First-principles data

Li3Pu3VS8 (space group R-3m) | r²SCAN | theoretical electronic band gap Eg with SOC included: 0.00 eV
V2CrCoIr2Al2 (space group P-4m2) | r²SCAN | theoretical electronic band gap Eg with SOC included: 0.00 eV
Pd3BiSb (space group C2/m) | HSE | theoretical electronic band gap Eg with SOC included: 0.00 eV
CaPdAu5 (space group I-4m2) | r²SCAN | theoretical electronic band gap Eg with SOC included: 0.00 eV
AgSnGeS4 (space group Imma) | HSE | theoretical electronic band gap Eg with SOC included: 0.00 eV
CaSnBi2 (space group P4/mmm) | r²SCAN+rVV10 | theoretical electronic band gap Eg with SOC included: 0.00 eV
Mg8Au2Ge (space group Immm) | r²SCAN | theoretical electronic band gap Eg with SOC included: 0.00 eV
NiSiTe (space group Pca2_1) | HSE | theoretical electronic band gap Eg with SOC included: 0.00 eV
SrMgInSn2 (space group I-4m2) | r²SCAN | theoretical electronic band gap Eg with SOC included: 0.00 eV
YCoSb2 (space group P4/nmm) | r²SCAN | theoretical electronic band gap Eg with SOC included: 0.00 eV
Sc6VBi2 (space group P-62m) | r²SCAN | theoretical electronic band gap Eg with SOC included: 0.00 eV
CaYAuSe3 (space group P2_1/m) | r²SCAN | theoretical electronic band gap Eg with SOC included: 0.00 eV